DFT results

RPBE//r²SCAN+rVV10 run on SnF₄ surface with (001) orientation, ligand transfer F* + TiCl4 → Cl* + TiFCl3, which hands Cl to a top Sn atom (originally bonded to 6 F; already with 1 Cl in place of as many F), lateral cell area of 1.65 nm² (remark: not checked against measurements; the product has a lower form) finished: ΔE (separated reactants → separated products) = 0.76 eV, ΔE_des of the gaseous product = 0.00 eV
r2SCAN meta-GGA run on additional lithium atom in the amorphous HfSiO₄ matrix, EF halfway between the valence and conduction band edges (remark: not checked against measurements; a learned potential made the glass) finished: most stable charge state = 1 e
r2SCAN meta-GGA run on tetragonal N₅Ta₄ in I4/m, diffusion of interstitial C, on the way C takes a site of N and pushes that atom out, at the highest saddle for diffusion in three dimensions, C next to 2 N finished: net Bader charge of carbon = -0.24 e, QTAIM atomic basin volume of C = 6.7 Å³
ωB97M-V/C-PCM//B3LYP-D4 run on the aqueous cleavage of the Si-O bond of Si(CH3)F2-OSiH3 (a cluster model of a low-k organosilicate) by water (helped by H3PO4), 3 further explicit waters, etchant at 1 mol/L, associative path (remark: this method missed its lab check; in ωB97M-V/SMD it lies below a neighboring minimum, so is no barrier from that side) finished: ΔG(separated reactants → TS2) at 25 °C (H transfer) = 62.7 kJ/mol
r²SCAN+rVV10 run on Si0.5Ge0.5(100)-(2×1), with one Cl on each dimer atom, etch step (*Ge)GeCl3 + *Si-Cl → *Ge-*Si + GeCl4(g), where the two that stay were already bonded before the step (GeCl4 leaving, with a neighbour's Cl; once the site has reacted with 2 HCl), at the Ge that starts bonded to Cl at 2.15, Cl at 2.15, Cl at 2.16 and Ge at 2.49 Å, whose 2.49 Å bond breaks, 1.22 nm² cell (remark: includes the strain of a crowded layer; one random arrangement of the alloy) finished: μ⊥(TS) − μ⊥(initial surface) per cell, positive toward the vacuum = 0.44 e Å, transition-state Hirshfeld charge of the reacting silicon atom = 0.06 e, transition-state Hirshfeld charge of the reacting chlorine atom = 0.03 e
r2SCAN meta-GGA run on gallium(III) nitride, V_Ga–Fᵢ center, N↑ − N↓ equivalent to 2 μB at q = 0 and 1 μB at q = -1 (remark: the same atoms are lower as another defect; the spin is unsure; such energies were too low in their lab check) finished: vertical transition energy for radiative electron capture, initial charge state 0 = 0.88 eV, Franck-Condon photoionization energy for electron release from charge -1 = 1.61 eV, vertical luminescence energy for valence-band hole capture, initial defect charge -1 = 0.75 eV, vertical absorption energy for exciting a valence band electron to the defect at charge 0 = 1.49 eV
RPBE on r²SCAN geometries run on α-quartz SiO₂(0001), geminal silanol density 9.7 nm⁻², loaded with 2.8 nm⁻² HCl, one impact of a neutral 25 eV Ar atom, normal incidence (θ = 0°), target point 0.1 Å from the highest Si atom, passing 1.83 Å from H 1.2 Å above the top and 1.46 Å from H 0.7 Å above the top, slab held at 0 K, at F_max on the projectile (remark: not checked against measurements; one trajectory, not a mean) finished: E_pot relative to the resting slab plus the isolated projectile = 9.79 eV
optB88-vdW on rev-vdW-DF2 geometries run on bare Ni(111), ordered monolayer of the thiol C11H25NS (R-SH → RS* + ½ H2, R = 11-aminoundecyl), 5.5 molecules per nm², 2 per cell (remark: this kind of calculation missed its lab check; such changes were mostly too negative; noisy by about 0.05 eV) finished: work function shift ΔΦ on coating = -1.61 eV
PBEsol (partly with r²SCAN force constants) + T-matrix and Boltzmann transport run on wurtzite InN in P63mc, Y on In's site, neutral, 1e20 defects/cm³ (remark: the same calculation in r2SCAN missed its lab check; the host's gap nearly or wholly closes in this functional) finished: average defect scattering rate of 0.5 THz phonons from the force-constant difference alone = 0.020 ns⁻¹, average defect scattering rate of 1 THz phonons from the force-constant difference alone = 0.29 ns⁻¹, average defect scattering rate of 1.5 THz phonons from the force-constant difference alone = 1.4 ns⁻¹, average defect scattering rate of 2 THz phonons from the force-constant difference alone = 5.2 ns⁻¹, average defect scattering rate of 3 THz phonons from the force-constant difference alone = 6.6 ns⁻¹, average defect scattering rate of 4 THz phonons from the force-constant difference alone = 5.1 ns⁻¹
DFT (PBEsol) run on β-Si₃N₄(0001) surface terminated with 6.0 NH₂ and 6.0 NH per nm², band of the wag of NH2 bonded to Hf and Si (mixed with the skeletal bend at Si bonded to four N; the lower in wavenumber of 2 such; one mode per cell) at the reacting site before the step N-H* + N-Hf(NH2)3* → (N)2Hf(NH2)2* + NH3 (earlier: HfCl4 binds at N-H and loses Cl as HCl, then NH3 replaces the grafted group's Cl with NH2, releasing HCl (three times)), lateral cell size 1.5 nm² (remark: not checked against measurements; less sure, as it couples to atoms that were held; rough, from few k-points) finished: per-cell infrared absorption intensity summed over x and y in the surface plane = 37 km/mol
PBEsol on r²SCAN+rVV10 geometries run on C-substituted perovskite BaZrO₃ (1 C on Zr sites per 8 formula units), fully optimized at 0 GPa, space group R3m, pseudocubic axes chosen so that a ≤ b ≤ c (remark: not checked against measurements; its symmetry isn't settled) finished: average BEC of C along a = 2.56 e, mean C BEC along b = 2.56 e, mean cc component of the Born effective charge tensor of C = 2.56 e, average BEC of O along a = -2.67 e, mean O BEC along b = -2.67 e, mean cc component of the Born effective charge tensor of O = -2.67 e
r²SCAN ΔSCF on HSE06 geometries run on HfO₂/Si(001) interface, Hf atom (bonded to 7 O at 2.03 to 2.35 Å; 2.8 Å from the defect's centre; 3.1 Å into the amorphous HfO2 from the interface) at an O vacancy with added H (charge +1; 1.7 Å into the amorphous HfO2 from the interface) in a stack (remark: atoms' shifts narrowly missed their lab check; one small model of the interface; atoms move off their sites; the passivant doesn't stay bonded at the defect; the frozen core made Hf's shifts 21% too large in test molecules) finished: Hf 4f core-level shift relative to the same atom in the defect-free structure = 0.26 eV